Compound & Case & Method & Remark & Result \\
\hline
β-Si₃N₄ & Mg-for-Si substitution (Mg(Si)), charge -1, spin 1/2, about Cs symmetry, nucleus: N with 3 Si at 1.74 to 1.77 Å, 2.85 Å from the atom with the most spin, mean of 2 alike & HSE06 & - & ¹⁴N isotropic hyperfine coupling constant 5.72 MHz; axial part b of the ¹⁴N hyperfine interaction (A∥ = a_iso + 2b) 4.65 MHz; e²Qq/h (¹⁴N) -1.55 MHz; asymmetry parameter η 0.08; local spin population from Voronoi analysis 0.080 electrons; PAW-sphere s spin population of the atom 0.003 electrons \\
thermal ALD, film: Al₃Sc, starting surface: Al₃Sc(111), mixed Al/Sc termination, pulse sequence: ScBr₃, AlI₃, H₂ & doses: 10 Pa for 2 s then 100 Pa for 10 s then 100 Pa for 10 s, with 5 s purges & a mean-field microkinetic model on optB88-vdW//rev-vdW-DF2 (worse than guessing on published processes) & this model missed its lab check; etching; that may be false, as this functional puts deposition too far uphill; the amount may depend on the film's assumed reach & net per-cycle Al growth at 400 °C -11 atoms/nm²; net per-cycle Sc growth at 400 °C -3.8 atoms/nm² \\
bare Mo(110) surface & reaction [C4H9S]* + InMe3 → Me* + [C4H9S]InMe2* (InMe3 = trimethylindium) at a full inhibitor layer of butanethiol (bound by BuSH → C4H9S* + ½ H2; 5.9 per nm²), less one molecule per cell,, 1.54 nm² supercell & rev-vdW-DF2//r²SCAN+rVV10 & not checked against measurements; other bonds change too; the separated products may be too high & ΔE, separated reactants → separated products 1.45 eV \\
the reaction RuCp2* → Ru(cyclo[CCHCHCHCH])(Cp)* + H* on Ru(0001) precovered with 10.1 H per nm² & 1.59 nm² cell & harmonic transition-state theory on optB88-vdW//rev-vdW-DF2 & the same calculation in rev-vdW-DF2 missed its lab check on clean surfaces' barriers; the search may have missed a lower arrangement of the layer; any barrier to entering the layer is left out; may be too fast, as any rise to the separated fragments isn't counted & log10 γ (reaction probability per gas-phase collision with the surface, no blocking by the layer, 300 °C) 0.0 \\